Calculated properties

HSE gives Cs1 H4 Po4 Rb3 (Imm2) a V/N of 35.9 Å3/atom.